DFT results

Task: estimate the r²SCAN result for the (21-31) surface of HfTi2 [P6/mmm].
Answer: surface energy 2.18 J/m²

Task: estimate the r²SCAN result for Ag2ZnI4 (silver tetraiodozincate) [I-4, #82].
Answer: shear modulus 6.8 GPa and Young's modulus 17.9 GPa